Computed values

PBEsol predicts that GaInO3 (R32) ((0001) plane strained biaxially by +2%) has a lattice strain perpendicular to the (0001) planes of -1.814 %. PBE predicts that hexagonal ZnS ((0001) plane strained biaxially by +1%) has a lattice strain perpendicular to the (0001) planes of -0.568 %. PBE+D3(BJ) predicts that Hf2ZrSe6 (P-3m1) (-1.2% biaxial strain in the (0001) plane) has a lattice strain perpendicular to the (0001) planes of 0.466 %. PBEsol predicts that Sc (R-3m) (+2% biaxial strain in the (0001) plane) has a lattice strain perpendicular to the (0001) planes of -1.131 %. PBE+D3(BJ) predicts that Pt3SSe5 (R3) ((0001) plane strained biaxially by +3%) has a lattice strain perpendicular to the (0001) planes of -3.924 %. r²SCAN predicts that Hf2MoN3 (P-3m1) (+1.2% biaxial strain in the (0001) plane) has a lattice strain perpendicular to the (0001) planes of -1.435 %. PBE+D3(BJ) predicts that NbW3S8 (P-6m2) ((0001) plane strained biaxially by -1.5%) has a lattice strain perpendicular to the (0001) planes of 0.446 %. PBE+D3(BJ) gives ordered SnSSe0.5Te0.5 (P3m1) ((0001) plane strained biaxially by +1%) a lattice strain perpendicular to the (0001) planes of -1.019 %. PBEsol gives Zn2CaP2 (P-3m1) ((0001) plane strained biaxially by -2%) a lattice strain perpendicular to the (0001) planes of 1.123 %. r²SCAN gives Hf2Ti2AlN3 (P63/mmc) (+1% biaxial strain in the (0001) plane) a lattice strain perpendicular to the (0001) planes of -0.704 %. PBEsol gives ordered Mg0.5Zn0.5SnO3 (R3) ((0001) plane strained biaxially by -1.2%) a lattice strain perpendicular to the (0001) planes of 1.048 %. PBE+D3(BJ) gives ε-InSe (P-6m2) (+1% biaxial strain in the (0001) plane) a lattice strain perpendicular to the (0001) planes of -0.768 %. PBE predicts that ordered Mg0.5Zn0.5O (P3m1) ((0001) plane strained biaxially by +2.4%) has a lattice strain perpendicular to the (0001) planes of -2.794 %. PBEsol predicts that CrMo2Ta3N6 (P3m1) ((0001) plane strained biaxially by +0.5%) has a lattice strain perpendicular to the (0001) planes of -0.231 %. PBE+D3(BJ) gives HfTe2 (P-3m1) ((0001) plane strained biaxially by +1.2%) a lattice strain perpendicular to the (0001) planes of -0.519 %. PBE gives Na2SO (P31m) (+1% biaxial strain in the (0001) plane) a lattice strain perpendicular to the (0001) planes of -0.461 %. PBE predicts that ordered Sc0.25Al0.25Ga0.5N (R3m) ((0001) plane strained biaxially by +0.8%) has a lattice strain perpendicular to the (0001) planes of -0.261 %. PBE gives ordered Ga0.5Al0.5N (P3m1) ((0001) plane strained biaxially by +1.2%) a lattice strain perpendicular to the (0001) planes of -0.578 %. PBE+D3(BJ) predicts that trigonal Se (P3221) ((0001) plane strained biaxially by +2%) has a lattice strain perpendicular to the (0001) planes of -1.015 %. PBE gives Sc4InN5 (R-3m) (-1% biaxial strain in the (0001) plane) a lattice strain perpendicular to the (0001) planes of 0.465 %. r²SCAN predicts that wurtzite InSb (P63mc) (-1% biaxial strain in the (0001) plane) has a lattice strain perpendicular to the (0001) planes of 0.445 %. PBE predicts that In2Ni4MnSc (R-3m) ((0001) plane strained biaxially by +0.75%) has a lattice strain perpendicular to the (0001) planes of -0.465 %. PBE+D3(BJ) predicts that ordered InTe0.5Se0.5 (R3m) ((0001) plane strained biaxially by -4.5%) has a lattice strain perpendicular to the (0001) planes of 3.232 %. PBE+D3(BJ) predicts that TaNBr (P-3m1) (+1.5% biaxial strain in the (0001) plane) has a lattice strain perpendicular to the (0001) planes of -0.646 %.